formula, space group, system, functional, remark, result
interstitial Li atom in organosilicate glass (SiCOH) with one methyl per three Si atoms, -, "charge state q = +1, electron chemical potential at midgap, average over the cells' most stable sites", r2SCAN+rVV10 on r2SCAN geometries, not checked against measurements; the glass is a bond-switching model, insertion energy relative to bulk Li -1.56 eV; E_sol (ref. free Li atom) -3.18 eV
tetragonal iridium oxide (IrO₂), #136, "one F atom captured by the Ir monovacancy, F next to 2 Ir and 1 O, host O displaced off the lattice sites, including the vacancy's formation, F taken from F2 gas, removed Ir referred to the pure element", PBEsol on rescaled r2SCAN geometries, not checked against measurements, dissolution energy neglecting zero-point vibrations 3.74 eV; E_sol incl. r2SCAN ZPE 3.78 eV
cubic W, #223, cobalt in an interstitial position (Coᵢ), RPBE on r2SCAN geometries, not checked against measurements, E_sol(Co) vs. bulk Co 4.52 eV
OSG network (SiCOH) of composition Si₃₂C₁₆O₄₈H₃₂ whose bridging units are 25% CH₂, -, "one CO molecule, energetically preferred site in one glass model, centered 2.8 Å from the nearest atom of the unperturbed network, closest approach O–H at 2.82 Å", rev-vdW-DF2 on r2SCAN+rVV10 geometries, not checked against measurements; the glass is a bond-switching model, "dissolution energy (referenced to the free gas, negative if favorable) -0.27 eV"
single Pb impurity in porous organosilicate glass (SiCOH) with methyl groups numbering two-thirds of the Si atoms, -, "charge state q = +1, electron chemical potential at midgap, average over the cells' most stable sites", HSE06 on r2SCAN geometries, not checked against measurements; the glass is a bond-switching model, E_sol (ref. free Pb atom) -0.97 eV
amorphous Si4O5N2, -, "one Ar atom, at one cell's lowest site, centred 3.21 Å from the nearest atom of the undisturbed glass, closest contact Ar to O 3.22 Å", PBE0-D3(BJ) on r2SCAN+rVV10 geometries, not checked against measurements; a learned potential made the glass, "dissolution energy (referenced to the free gas, negative if favorable) -0.24 eV"
Sn atom dissolved interstitially in amorphous Ti₄₂C₁₇N₄₁, -, "relaxed from the largest voids, site-averaged", RPBE on r2SCAN geometries, not checked against measurements; a learned potential made the glass; the glass settled further at some sites, insertion energy relative to bulk Sn 1.50 eV
an extra Al atom in amorphous Ti38B25N37, -, "relaxed from the largest voids, mean over sites", PBEsol on r2SCAN geometries, not checked against measurements; a learned potential made the glass, insertion energy relative to bulk Al -0.33 eV
MoSi2, I4/mmm, "Cu on Mo's site, rich limits set by the pure elements or spontaneous vacancies, ignoring other compounds", RPBE on r2SCAN geometries, not checked against measurements; may not be converged with the cell's size, dissolution energy of Cu from bulk Cu (Mo-rich) 3.09 eV; dissolution energy of Cu from bulk Cu (Si-rich) 1.71 eV
TiSi, Pnma, "C trapped at a vacancy of Si, C next to 7 Ti and 2 Si, including the vacancy's formation, C taken from diamond, removed Si referred to the pure element", r2SCAN, not checked against measurements, dissolution energy neglecting zero-point vibrations 2.04 eV
Cu atom dissolved interstitially in amorphous Ge₂As₃Se₅, -, "charge state q = +1, electron chemical potential at midgap, average over the cells' most stable sites", PBEsol on r2SCAN geometries, not checked against measurements; a learned potential made the glass; the guest binds to a flaw of the glass in some cells, insertion energy relative to bulk Cu 0.07 eV; E_sol (ref. free Cu atom) -4.01 eV
hexagonal tantalum nitride (TaN), #189, "one Cl atom captured by the N monovacancy, Cl neighboring 5 Ta and 4 N, vacancy creation included, reference states: Cl₂(g) for added Cl, elemental nitrogen for removed N", r2SCAN+rVV10 on rescaled r2SCAN geometries, not checked against measurements, dissolution energy neglecting zero-point vibrations 6.73 eV; E_sol incl. r2SCAN ZPE 6.79 eV
Ru atom dissolved interstitially in amorphous Ru₇₀Ta₃₀, -, "relaxed from the largest voids, site-averaged", RPBE on r2SCAN geometries, not checked against measurements; a learned potential made the glass, insertion energy relative to bulk Ru 0.11 eV
extra Ru atom in amorphous fluorosilicate glass (SiOF) with 7% F, -, "charge state q = +2, electron chemical potential at midgap, average over the cells' most stable sites", r2SCAN, not checked against measurements; the glass is a bond-switching model, insertion energy relative to bulk Ru 6.61 eV; E_sol (ref. free Ru atom) 0.34 eV
cubic hafnium nitride (HfN), #225, nickel at the nitrogen position (Ni(N)), r2SCAN, not checked against measurements, solution energy of Ni relative to bulk Ni and N₂ 4.81 eV
trigonal vanadium nitride (V₂N), #162, "copper at the nitrogen position (Cu(N)), lowest-energy inequivalent site", PBEsol on r2SCAN geometries, not checked against measurements, solution energy of Cu relative to bulk Cu and N₂ 7.11 eV
added Ru atom in a-SiOCN (11% H), -, "charge state q = +3, electron chemical potential at midgap, average over the cells' most stable sites", HSE06 on r2SCAN geometries, not checked against measurements; the glass is a bond-switching model, E_sol (ref. free Ru atom) 3.13 eV
cubic Rh, #225, "bound vacancy–helium pair, He coordinated by 12 Rh, vacancy formation energy included, referenced to He gas", r2SCAN, not checked against measurements, dissolution energy neglecting zero-point vibrations 3.34 eV; heat of solution with zero-point correction 3.42 eV
cubic Cu, #225, titanium substitutional (Ti(Cu)), RPBE on r2SCAN geometries, not checked against measurements, E_sol(Ti) vs. bulk Ti 0.21 eV
standard-density a-SiO₂ network prepared by the bond-switch technique, -, "one He atom, energetically preferred site in one glass model, centered 3.07 Å from the nearest atom of the unperturbed network, closest approach He–O at 3.08 Å", rev-vdW-DF2 on r2SCAN+rVV10 geometries, not checked against measurements; the glass is a bond-switching model, "dissolution energy (referenced to the free gas, negative if favorable) -0.05 eV"
amorphous SiO2 with one OH group to six Si (modelled as Si36O75H6), -, "one Kr atom, at one cell's lowest site, centred 3.53 Å from the nearest atom of the undisturbed glass, closest contact Kr to O 3.55 Å", PBE0-D3(BJ) on r2SCAN+rVV10 geometries, not checked against measurements; the glass is a bond-switching model, "dissolution energy (referenced to the free gas, negative if favorable) -0.35 eV"
Bi atom dissolved interstitially in amorphous Al₂O₃, -, "charge state q = +1, electron chemical potential at midgap, average over the cells' most stable sites", PBEsol on r2SCAN geometries, not checked against measurements; a learned potential made the glass, insertion energy relative to bulk Bi 2.52 eV; E_sol (ref. free Bi atom) -0.38 eV
Al₂SiO₅ in non-crystalline form, -, "one Ar atom, energetically preferred site in one glass model, centered 2.48 Å from the nearest atom of the unperturbed network, closest approach Ar–O at 2.80 Å", r2SCAN on r2SCAN+rVV10 geometries, not checked against measurements; a learned potential made the glass; bonds of the glass change; counted from a lower form of the glass, "dissolution energy (referenced to the free gas, negative if favorable) 0.88 eV"
hydrogenated amorphous silicon carbonitride (SiCN:H) with 21% H (modelled as Si46N32C26H28), -, "one NO molecule, at one cell's lowest site, centred 2.41 Å from the nearest atom of the undisturbed glass, closest contact O to H 2.35 Å", rev-vdW-DF2 on r2SCAN+rVV10 geometries, "not checked against measurements; the glass is a bond-switching model; the search can miss sites where the gas takes an electron or reacts; for the intact gas, which may also react with the glass", "dissolution energy (referenced to the free gas, negative if favorable) -0.35 eV"